hydrogenated amorphous silicon, with 10% H (modelled as H12Si108), reaction Si-Si + H2 → Si-H + H-Si of one molecule with one Si-Si bond, at one 2.34 Å bond picked for a low transition state, with the attacked Si bonded to 4 Si, and the leaving Si to 4 Si at angles of 93°, 104° and 139° to the bond; r2SCAN on r2SCAN+rVV10 geometries (remark: not checked against measurements; a learned potential made the glass; some cells of the glass have a lower form); energy of the molecule beside the bond before it reacts (relative to the free gas and the empty glass) 0.31 eV
a-SiOC (9 at.% C, H-free, Si42C10O64 supercell), reaction Si-O + H2 → Si-H + H-O of one molecule with one Si-O bond, single reaction site picked for a low TS: breaking bond 1.67 Å, first shell of attacked Si 4 O, first shell of leaving O 2 Si, angle at leaving atom 158°; rev-vdW-DF2 on r2SCAN+rVV10 geometries (remark: not checked against measurements; the glass is a bond-switching model); energy of the molecule beside the bond before it reacts (relative to the free gas and the empty glass) -0.12 eV
OSG (SiCOH) with two methyl groups per three Si atoms (modeled as Si27C18O45H54), reaction Si-O + H2O → Si-OH + H-O of one molecule with one Si-O bond, at one 1.64 Å bond selected for a low product energy, attacked Si coordinated by 3 O and 1 C, leaving O by 2 Si, Si–O–Si angle 140°; PBE0-D3(BJ) on r2SCAN+rVV10 geometries (remark: not checked against measurements; the glass is a bond-switching model); energy of the molecule beside the bond before it reacts (relative to the free gas and the empty glass) -0.34 eV
x = 1.5 composition of a-SiOₓ modeled by Si44O66, reaction Si-O + HF → Si-F + H-O of one molecule with one Si-O bond, one typical site, bond length 1.63 Å, attacked Si bound to 3 O and 1 Si, leaving O bound to 2 Si with a bond angle of 137°; rev-vdW-DF2 on r2SCAN+rVV10 geometries (remark: not checked against measurements; the glass is a bond-switching model); energy of the molecule beside the bond before it reacts (relative to the free gas and the empty glass) -0.48 eV
hydrogenated amorphous silicon nitride (SiN:H) with 20% H (modelled as Si44N62H26), reaction Si-H + CH3OH → Si-OCH3 + H2 of one molecule with one Si-H bond, at one 1.47 Å bond picked for a low transition state, with the attacked Si bonded to 1 H and 3 N, and the leaving H to 1 Si; r2SCAN+rVV10 (remark: not checked against measurements; the glass is a bond-switching model); energy of the molecule beside the bond before it reacts (relative to the free gas and the empty glass) -0.93 eV
hydrogenated amorphous silicon carbonitride (SiCN:H) with 39% H (modelled as Si36N22C28H54), reaction Si-C + H2S → Si-SH + H-C of one molecule with one Si-C bond, at one 1.92 Å bond picked for a low transition state, with the attacked Si bonded to 2 N and 2 C, and the leaving C to 1 H and 3 Si at angles of 93°, 102° and 146° to the bond; r2SCAN+rVV10 (remark: not checked against measurements; the glass is a bond-switching model); energy of the molecule beside the bond before it reacts (relative to the free gas and the empty glass) -0.46 eV
TiO2 in the amorphous state, reaction Ti-O + H2 → Ti-H + H-O of one molecule with one Ti-O bond, one typical site: 2.22 Å bond, attacked Ti with 6 O neighbors, leaving O with 4 Ti neighbors, angles to the bond 101°, 109° and 141°; r2SCAN+rVV10 (remark: not checked against measurements; a learned potential made the glass; the search is unsure in glasses with a metal; includes a lasting rearrangement of the glass); energy of the molecule beside the bond before it reacts (relative to the free gas and the empty glass) 0.20 eV
MgAl2O4 in the amorphous state, reaction Al-O + H2O → Al-OH + H-O of one molecule with one Al-O bond, for one 1.84 Å Al–O bond chosen for a low-energy transition state, attacked Al bonded to 5 O, leaving O bonded to 2 Al and 1 Mg at 94° and 141° to that bond; r2SCAN+rVV10 (remark: not checked against measurements; a learned potential made the glass; other bonds change too; the search is unsure in glasses with a metal); energy of the molecule beside the bond before it reacts (relative to the free gas and the empty glass) -0.70 eV
a-SiC:H with 42 at.% H (modeled as Si40C44H60), reaction Si-Si + HCl → Si-Cl + H-Si of one molecule with one Si-Si bond, at a representative 2.4 Å Si–Si bond, attacked Si coordinated by 1 H, 1 C and 2 Si, leaving Si by 3 C and 1 Si at 89°, 111° and 119° to the bond; r2SCAN on r2SCAN+rVV10 geometries (remark: not checked against measurements; the glass is a bond-switching model); energy of the molecule beside the bond before it reacts (relative to the free gas and the empty glass) 0.13 eV
CaMgSi2O6 in the amorphous state, reaction Ca-O + H2O → Ca-OH + H-O of one molecule with one Ca-O bond, at one 2.45 Å bond picked for a low transition state and for a low product, with the attacked Ca bonded to 5 O, and the leaving O to 1 Si, 1 Mg and 1 Ca at angles of 98° and 137° to the bond; r2SCAN+rVV10 (remark: not checked against measurements; a learned potential made the glass; other bonds change too; the search is unsure in glasses with a metal); energy of the molecule beside the bond before it reacts (relative to the free gas and the empty glass) -0.82 eV
SrTiO3 in the amorphous state, reaction Sr-O + H2O → Sr-OH + H-O of one molecule with one Sr-O bond, attack at Sr in 7-fold O coordination, breaking a typical 2.59 Å bond to O, which has 1 Ti and 3 Sr nearest neighbors and bond angles of 106°, 110° and 118° with that bond; PBE0-D3(BJ) on r2SCAN+rVV10 geometries (remark: not checked against measurements; a learned potential made the glass; other bonds change too; the search is unsure in glasses with a metal); energy of the molecule beside the bond before it reacts (relative to the free gas and the empty glass) -0.21 eV
a-C:H (36 at.% H, C96H54), reaction C=C + HF → C(F)-CH of one molecule with one C=C bond, at one 1.34 Å bond picked as typical, with the attacked C bonded to 3 C, and the double bond's other C to 1 H and 2 C at angles of 118° and 118° to the bond; r2SCAN+rVV10 (remark: not checked against measurements; the glass is a bond-switching model); energy of the molecule beside the bond before it reacts (relative to the free gas and the empty glass) 0.98 eV
SiO2 in the amorphous state, reaction Si-O + CH3OH → Si-OCH3 + H-O of one molecule with one Si-O bond, single reaction site picked for a low TS: breaking bond 1.63 Å, first shell of attacked Si 4 O, first shell of leaving O 2 Si, angle at leaving atom 125°; rev-vdW-DF2 on r2SCAN+rVV10 geometries (remark: not checked against measurements; a learned potential made the glass); energy of the molecule beside the bond before it reacts (relative to the free gas and the empty glass) -0.17 eV
Si4O5N2 in the amorphous state, reaction Si-O + HF → Si-F + H-O of one molecule with one Si-O bond, single typical site: bond length 1.61 Å, Si under attack with 2 O and 2 N neighbors, departing O with 2 Si neighbors and a bond angle of 167°; r2SCAN on r2SCAN+rVV10 geometries (remark: not checked against measurements; a learned potential made the glass); energy of the molecule beside the bond before it reacts (relative to the free gas and the empty glass) -0.26 eV
x = 1.75 composition of a-SiOₓ modeled by Si40O70, reaction Si-Si + HF → Si-F + H-Si of one molecule with one Si-Si bond, at one 2.35 Å bond picked for a low product, with the attacked Si bonded to 3 O and 1 Si, and the leaving Si to 3 O and 1 Si at angles of 106°, 111° and 113° to the bond; PBE0-D3(BJ) on r2SCAN+rVV10 geometries (remark: not checked against measurements; the glass is a bond-switching model); energy of the molecule beside the bond before it reacts (relative to the free gas and the empty glass) -0.40 eV
amorphous SiBCN containing 8 atomic percent hydrogen (modeled as Si28B24N54C8H10), reaction Si-N + HF → Si-F + H-N of one molecule with one Si-N bond, at one Si–N bond (1.8 Å) chosen for its low-lying transition state, where the attacked Si has 3 N and 1 C neighbors and the leaving N has 3 Si, at 100° and 107° to the bond; r2SCAN on r2SCAN+rVV10 geometries (remark: not checked against measurements; the glass is a bond-switching model; this glass's gap and easiest reactions may be those of defects); energy of the molecule beside the bond before it reacts (relative to the free gas and the empty glass) -0.76 eV
Si2N2O in the amorphous state, reaction Si-N + HF → Si-F + H-N of one molecule with one Si-N bond, attack at the Si of one SiN4 unit, 1.75 Å bond taken as typical, leaving N shared by 3 Si at 109° and 121° to this bond; PBE0-D3(BJ) on r2SCAN+rVV10 geometries (remark: not checked against measurements; a learned potential made the glass); energy of the molecule beside the bond before it reacts (relative to the free gas and the empty glass) -0.30 eV
Si32P4O74 model of phosphosilicate glass with one phosphorus atom per eight silicon atoms, reaction Si-O + NH3 → Si-NH2 + H-O of one molecule with one Si-O bond, at one 1.63 Å bond picked for a low transition state and for a low product, with the attacked Si bonded to 4 O, and the leaving O to 1 P and 1 Si at an angle of 155° to the bond; rev-vdW-DF2 on r2SCAN+rVV10 geometries (remark: not checked against measurements; the glass is a bond-switching model); energy of the molecule beside the bond before it reacts (relative to the free gas and the empty glass) -0.66 eV
amorphous SiOCN containing 11 atomic percent hydrogen (modeled as Si40O40N18C10H14), reaction Si-C + H2O → Si-OH + H-C of one molecule with one Si-C bond, one typical scissile bond of 1.88 Å, first coordination shell of the attacked Si: 2 O, 1 N, 1 C, of the leaving C: 2 H, 2 Si at 106°, 106° and 129° from the bond; rev-vdW-DF2 on r2SCAN+rVV10 geometries (remark: not checked against measurements; the glass is a bond-switching model); energy of the molecule beside the bond before it reacts (relative to the free gas and the empty glass) -0.33 eV
OSG network (SiCOH) of composition Si32C16O48H32 whose bridging units are 25% CH2, reaction Si-O + NH3 → Si-NH2 + H-O of one molecule with one Si-O bond, single reaction site picked for a low TS: breaking bond 1.62 Å, first shell of attacked Si 4 O, first shell of leaving O 2 Si, angle at leaving atom 135°; PBE0-D3(BJ) on r2SCAN+rVV10 geometries (remark: not checked against measurements; the glass is a bond-switching model); energy of the molecule beside the bond before it reacts (relative to the free gas and the empty glass) -0.19 eV
Zr2Al2O7 in the amorphous state, reaction Al-O + H2O → Al-OH + H-O of one molecule with one Al-O bond, for one 1.81 Å Al–O bond chosen for a low-energy transition state, attacked Al bonded to 5 O, leaving O bonded to 1 Al and 2 Zr at 101° and 125° to that bond; r2SCAN on r2SCAN+rVV10 geometries (remark: not checked against measurements; a learned potential made the glass; other bonds change too; the search is unsure in glasses with a metal); energy of the molecule beside the bond before it reacts (relative to the free gas and the empty glass) 0.29 eV
ZrO2 in the amorphous state, reaction Zr-O + H2O → Zr-OH + H-O of one molecule with one Zr-O bond, single reaction site picked for a low TS: breaking bond 1.99 Å, first shell of attacked Zr 6 O, first shell of leaving O 2 Zr, angle at leaving atom 119°; rev-vdW-DF2 on r2SCAN+rVV10 geometries (remark: not checked against measurements; a learned potential made the glass; other bonds change too; the search is unsure in glasses with a metal); energy of the molecule beside the bond before it reacts (relative to the free gas and the empty glass) -0.35 eV
organosilicate glass (SiCOH) with one methyl group to three Si (modelled as Si30C10O55H30), reaction Si-CH3 + HF → Si-F + CH4 of one molecule with one Si-CH3 bond, at one 1.83 Å bond picked as typical, with the attacked Si bonded to 3 O and 1 C, and the leaving C to 3 H and 1 Si at angles of 110°, 110° and 112° to the bond; rev-vdW-DF2 on r2SCAN+rVV10 geometries (remark: not checked against measurements; the glass is a bond-switching model); energy of the molecule beside the bond before it reacts (relative to the free gas and the empty glass) -0.41 eV
HfAl2O5 in the amorphous state, reaction Hf-O + H2O → Hf-OH + H-O of one molecule with one Hf-O bond, at one 3.89 Å bond picked for a low transition state and for a low product, with the attacked Hf bonded to 6 O, and the leaving O to 1 Al and 2 Hf at angles of 64°, 67° and 134° to the bond; rev-vdW-DF2 on r2SCAN+rVV10 geometries (remark: not checked against measurements; a learned potential made the glass; other bonds change too; the search is unsure in glasses with a metal; counted from a lower form of the glass); energy of the molecule beside the bond before it reacts (relative to the free gas and the empty glass) -1.04 eV
HfO2 in the amorphous state, reaction Hf-O + H2O → Hf-OH + H-O of one molecule with one Hf-O bond, attack at the Hf of one HfO7 unit, 2.48 Å bond taken as typical, leaving O shared by 3 Hf at 96° and 138° to this bond; PBE0-D3(BJ) on r2SCAN+rVV10 geometries (remark: not checked against measurements; a learned potential made the glass; other bonds change too; the search is unsure in glasses with a metal; includes a lasting rearrangement of the glass); energy of the molecule beside the bond before it reacts (relative to the free gas and the empty glass) 2.73 eV
7 at.% F-doped silica glass (SiOF) modeled as Si36F8O68, reaction Si-F + HBr → Si-Br + HF of one molecule with one Si-F bond, for one representative 1.58 Å bond, attacked Si with Si–F 1.58 Å and Si–O 1.60, 1.62 and 1.62 Å, leaving F bonded to 1 Si; r2SCAN+rVV10 (remark: not checked against measurements; the glass is a bond-switching model); energy of the molecule beside the bond before it reacts (relative to the free gas and the empty glass) -0.41 eV
amorphous Hf2Si2O5N2, reaction Si-N + NH3 → Si-NH2 + H-N of one molecule with one Si-N bond, at one 1.72 Å bond picked as typical, with the attacked Si bonded to 2 O and 2 N, and the leaving N to 3 Si at angles of 109° and 128° to the bond; rev-vdW-DF2 on r2SCAN+rVV10 geometries (remark: not checked against measurements; a learned potential made the glass; the search is unsure in glasses with a metal); energy of the molecule beside the bond before it reacts (relative to the free gas and the empty glass) 0.37 eV
Sc2O3 in the amorphous state, reaction Sc-O + H2O → Sc-OH + H-O of one molecule with one Sc-O bond, at one 2.11 Å bond picked for a low transition state and for a low product, with the attacked Sc bonded to 6 O, and the leaving O to 4 Sc at angles of 101°, 104° and 113° to the bond; PBE0-D3(BJ) on r2SCAN+rVV10 geometries (remark: not checked against measurements; a learned potential made the glass; the search is unsure in glasses with a metal); energy of the molecule beside the bond before it reacts (relative to the free gas and the empty glass) -0.69 eV
organosilica glass (SiCOH) with equimolar CH3 and Si (model composition Si22C22O33H66), reaction Si-O + H2 → Si-H + H-O of one molecule with one Si-O bond, single typical site: bond length 1.63 Å, Si under attack with 3 O and 1 C neighbors, departing O with 2 Si neighbors and a bond angle of 148°; r2SCAN on r2SCAN+rVV10 geometries (remark: not checked against measurements; the glass is a bond-switching model); energy of the molecule beside the bond before it reacts (relative to the free gas and the empty glass) 0.09 eV
InGaZnO4 in the amorphous state, reaction Ga-O + H2 → Ga-H + H-O of one molecule with one Ga-O bond, at one 1.86 Å bond picked as typical, with the attacked Ga bonded to 4 O, and the leaving O to 2 Ga, 1 Zn and 1 In at angles of 83°, 98° and 116° to the bond; rev-vdW-DF2 on r2SCAN+rVV10 geometries (remark: not checked against measurements; a learned potential made the glass; the search is unsure in glasses with a metal); energy of the molecule beside the bond before it reacts (relative to the free gas and the empty glass) 1.04 eV
amorphous SiO2 with one OH group to six Si (modelled as Si36O75H6), reaction Si-OH + HCl → Si-Cl + H2O of one molecule with one Si-OH bond, at one 1.62 Å bond picked for a low product, with the attacked Si bonded to 4 O, and the leaving O to 1 H and 1 Si at an angle of 124° to the bond; rev-vdW-DF2 on r2SCAN+rVV10 geometries (remark: not checked against measurements; the glass is a bond-switching model); energy of the molecule beside the bond before it reacts (relative to the free gas and the empty glass) -0.15 eV
BSG (Si30B8O72, B:Si = 4:15), reaction B-O + HF → B-F + H-O of one molecule with one B-O bond, one typical scissile bond of 1.36 Å, first coordination shell of the attacked B: 3 O, of the leaving O: 1 B and 1 Si subtending 143°; rev-vdW-DF2 on r2SCAN+rVV10 geometries (remark: not checked against measurements; the glass is a bond-switching model); energy of the molecule beside the bond before it reacts (relative to the free gas and the empty glass) -0.34 eV